Simulation summary

| crystal | symmetry | case | method | cell volume per atom [Å3/atom] |
|---|---|---|---|---|
| Al2 Fe1 Ge1 | P4/nmm | no spin | r2SCAN meta-GGA | 14.2 |
| O4 Se2 Sr1 V2 | P$\bar{1}$ | - | r2SCAN meta-GGA | 18.0 |
| Ba2 La1 O6 W1 | P2$_1$/c | - | r²SCAN+U | 16.1 |
| Cu1 O6 Sc2 Te1 | Pca2$_1$ | - | r²SCAN+rVV10 | 12.3 |
| Fe4 Mn2 O9 | C2/c | - | r²SCAN+U | 10.2 |
| Cr1 Ga2 O5 | P$\bar{1}$ | - | r²SCAN+U | 10.6 |
| B2 N1 Ti4 | C2/m | - | DFT (PBEsol) | 11.1 |
| Cu2 Hf1 Ru5 | P$\bar{6}$m2 | - | r2SCAN meta-GGA | 14.0 |
| Ni2 O4 Zn1 | I4$_1$/amd | - | r²SCAN+U | 9.9 |
| Cs3Bi2CuS5 | R3m | - | r²SCANh | 29.1 |
| As1 Ga1 O6 Zn2 | P2$_1$/m | - | r²SCAN+rVV10 | 10.7 |
| Ca1 Nb2 S6 | P1 | - | r2SCAN meta-GGA | 23.0 |